With HSE06 hybrid DFT, we obtain for β-MoSi$_2$ a computed direct band gap of 1.117 eV.